- O vacancy near the interface between monoclinic HfO2(001) and amorphous SiO2, HfO2 on top, 0.2 Å into the monoclinic HfO2 from interface 1, total charge +2, reaction: H in the O vacancy + H on a nearby anion → the vacancy + H2: HSE06 + transition-state theory with a kT/h prefactor (remark: one path at one site in one model; the bonds that change differ from those named; may include a change elsewhere in the stack; more than one step, with one saddle converged; not checked against measurements) lg(k_f/s⁻¹), ZPE-corrected, at 125 °C -17.3, lg(k_f/s⁻¹), ZPE-corrected, at 400 °C -4.7, log10(k_rev/s⁻¹) with zero-point energy correction at 125 °C -41.0, log10(k_rev/s⁻¹) with zero-point energy correction at 400 °C -18.7
- near-interfacial Si DB (back bonds to 2 O and 1 Si) in the SiO2/Si0.75Ge0.25(110) structure with Si0.75Ge0.25 constrained in-plane to the Si lattice, 1.4 Å into the amorphous SiO2 from interface 1, total charge 0, reaction: Si-H + HF → Si-F + H2: RPBE + transition-state theory with a kT/h prefactor (remark: one path at one site in one model; not checked against measurements) lg(k_f/s⁻¹), ZPE-corrected, at 125 °C -4.1, lg(k_f/s⁻¹), ZPE-corrected, at 400 °C 3.1
- Si4O5N2/Si(001) interface, Si dangling bond (backed by three Si, a centre of the Pb family) near the interface, 0.9 Å into the Si from interface 1, total charge 0, reaction: Si• + HF → Si-F + H: RPBE + transition-state theory with a kT/h prefactor (remark: one path at one site in one model; a route with other bond changes is lower; the released atom ends up bonded, not free; not checked against measurements) lg(k_f/s⁻¹), ZPE-corrected, at 125 °C 8.7, lg(k_f/s⁻¹), ZPE-corrected, at 400 °C 10.6, log10(k_rev/s⁻¹) with zero-point energy correction at 125 °C -0.5, log10(k_rev/s⁻¹) with zero-point energy correction at 400 °C 5.2
- N dangling bond (backed by three Ga) near the interface of SiO2 on the polar faces of GaN, 0.8 Å into the GaN from interface 2, the N face, (000-1), of GaN against SiO2, total charge 0, reaction: N• + H2 → N-H + H: HISS + transition-state theory with a kT/h prefactor (remark: one path at one site in one model; a higher saddle may be missing; not checked against measurements) lg(k_f/s⁻¹), ZPE-corrected, at 125 °C 4.3, lg(k_f/s⁻¹), ZPE-corrected, at 400 °C 8.0, log10(k_rev/s⁻¹) with zero-point energy correction at 125 °C -1.4, log10(k_rev/s⁻¹) with zero-point energy correction at 400 °C 4.6
- N3≡Ga• dangling bond near the SiO2/Al0.25Ga0.75N polar-face interfaces, 0.6 Å into the Al0.25Ga0.75N from interface 1, the metal face, (0001), of Al0.25Ga0.75N against SiO2, total charge +1, reaction: Ga-H + H on an anion → bare Ga + H2: HISS + transition-state theory with a kT/h prefactor (remark: one path at one site in one model; the reactants have a lower arrangement; not checked against measurements) lg(k_f/s⁻¹), ZPE-corrected, at 125 °C 8.4, lg(k_f/s⁻¹), ZPE-corrected, at 400 °C 10.5
- regular Si-O bond near the interface of Al2O3 on Si(001), 0.0 Å into the Si from interface 1, the upper (001) face of Si against Al2O3, total charge 0, reaction: Si-O + H2 → Si-H + H-O: r2SCAN + transition-state theory with a kT/h prefactor (remark: one path at one site in one model; not checked against measurements) lg(k_f/s⁻¹), ZPE-corrected, at 125 °C -17.7, lg(k_f/s⁻¹), ZPE-corrected, at 400 °C -4.9, log10(k_rev/s⁻¹) with zero-point energy correction at 125 °C 7.5, log10(k_rev/s⁻¹) with zero-point energy correction at 400 °C 9.9
- regular Si-Si bond near the SiO2/Si0.5Ge0.5(001) interface with Si0.5Ge0.5 strained to Si, 1.6 Å into the Si0.5Ge0.5 from interface 1, total charge +1, reaction: Si-H-Si → Si-Si + H on a nearby anion: HSE06 + transition-state theory with a kT/h prefactor (remark: one path at one site in one model; not checked against measurements) lg(k_f/s⁻¹), ZPE-corrected, at 125 °C -4.8, lg(k_f/s⁻¹), ZPE-corrected, at 400 °C 2.7
- O-vacancy defect near the interface of an amorphous SiO2 film on amorphous InGaZnO4 (model #2), 0.4 Å into the amorphous SiO2 from interface 1, total charge +1, reaction: H in the O vacancy → the vacancy + H on a nearby anion: HSE06 + transition-state theory with a kT/h prefactor (remark: one path at one site in one model; an end point may not be fully relaxed; may include a change elsewhere in the stack; more than one step, with one saddle converged; not checked against measurements) lg(k_f/s⁻¹), ZPE-corrected, at 125 °C -16.5, lg(k_f/s⁻¹), ZPE-corrected, at 400 °C -4.2
- a Ge dangling bond (backed by two Ge and one O) near the interface of Al2O3 on Ge(001), 0.3 Å into the Ge from interface 2, the lower (001) face of Ge against Al2O3, total charge 0, reaction: Ge-H → bare Ge + H in a nearby bond: HSE06 + transition-state theory with a kT/h prefactor (remark: one path at one site in one model; not checked against measurements) lg(k_f/s⁻¹), ZPE-corrected, at 125 °C -10.0, lg(k_f/s⁻¹), ZPE-corrected, at 400 °C -0.4, log10(k_rev/s⁻¹) with zero-point energy correction at 125 °C 8.3, log10(k_rev/s⁻¹) with zero-point energy correction at 400 °C 10.4
- a C dangling bond (backed by three Si) near the interface of SiO2 on the polar faces of 4H-SiC, 0.8 Å into the 4H-SiC from interface 2, the C face, (000-1), of 4H-SiC against SiO2, total charge +1, reaction: among the atoms of C-H + H in a bond of the channel, a step that breaks C-H and Si-H and forms C-H and C-Si: HISS + transition-state theory with a kT/h prefactor (remark: one path at one site in one model; a more direct path may be much lower; the reactants have a lower arrangement; the same calculation in HSE06 missed its lab check) lg(k_f/s⁻¹), ZPE-corrected, at 125 °C 3.7, lg(k_f/s⁻¹), ZPE-corrected, at 400 °C 7.7
- a Si dangling bond (backed by two Si and one O) near the interface of HfO2/SiO2 on Si(001), 0.6 Å into the Si from interface 1, the upper (001) face of Si against SiO2, total charge 0, reaction: Si• + H2 → Si-H + H: HSE06 + transition-state theory with a kT/h prefactor (remark: one path at one site in one model; the released atom ends up bonded, not free; this method missed its lab check) lg(k_f/s⁻¹), ZPE-corrected, at 125 °C -0.9, lg(k_f/s⁻¹), ZPE-corrected, at 400 °C 5.0, log10(k_rev/s⁻¹) with zero-point energy correction at 125 °C 5.5, log10(k_rev/s⁻¹) with zero-point energy correction at 400 °C 8.8
- an O vacancy near the interface of HfO2/SiO2 on Si0.75Ge0.25(001) strained to Si, 0.3 Å into the Si0.75Ge0.25 from interface 1, the upper (001) face of Si0.75Ge0.25 against SiO2, total charge 0, reaction: Si-Si + HF → Si-F + H-Si: r2SCAN + transition-state theory with a kT/h prefactor (remark: one path at one site in one model; not checked against measurements) lg(k_f/s⁻¹), ZPE-corrected, at 125 °C 0.3, lg(k_f/s⁻¹), ZPE-corrected, at 400 °C 5.7, log10(k_rev/s⁻¹) with zero-point energy correction at 125 °C -7.6, log10(k_rev/s⁻¹) with zero-point energy correction at 400 °C 1.0